{"formula": "single Y adatom on clean TiN(100)", "xc": "transition-state theory on rev-vdW-DF2 with r2SCAN+rVV10's prefactor", "remark": "the same calculation in r2SCAN+rVV10 missed its lab check on barriers; the program warned about an electronic state; only a scale, as the barrier is under 3 kT", "single-path hopping rate in the most favorable direction at 100 °C [s⁻¹]": 9e+10, "single-path hopping rate in the most favorable direction at 250 °C [s⁻¹]": 1.9e+11, "single-path hopping rate in the most favorable direction at 400 °C [s⁻¹]": 2.9e+11}
{"formula": "cadmium-doped cubic BN (space group F-43m), 1.56% B-site substitution, 1.3×10²¹ cm⁻³", "case": "neutral dopants arranged periodically, fixed undoped r2SCAN cell, without spin-orbit interaction", "xc": "r²SCAN", "remark": "not checked against measurements; the valence band edge is ill-defined", "ΔE on doping, lowest split VBM level (majority spin) [eV]": -0.225, "share of the majority-spin VBM spectral weight carried by the lowest split level [%]": 69, "dopant-induced shift ΔE of the second-lowest sublevel of the majority-spin valence-band edge [eV]": 0.524, "VBM spectral weight in the second lowest of its split levels (majority spin) [%]": 26}